First-principles data

TaWSi₄ (P6₄22) / r²SCAN / ΔEf -0.34 eV/atom
Mg₆₃Zn₈SnN₄₈ (P1) / r²SCAN / ΔEf -0.76 eV/atom
KTa(BO₃)₂ (Pa3̄) / r²SCAN / ΔEf -2.72 eV/atom
La₃NdNi₄ (P3m1) / r²SCAN / ΔEf -0.24 eV/atom
AlNbS2I5 (C2/m) / rev-vdW-DF2 / ΔEf -0.65 eV/atom
AuGaTe2 (I-42d) / r²SCAN+rVV10 / ΔEf -0.23 eV/atom
MnV₂S₃ (Immm) / r²SCAN / ΔEf -1.18 eV/atom
Hf₅Ru₆Ga₂ (I4/mmm) / r²SCAN / ΔEf -0.77 eV/atom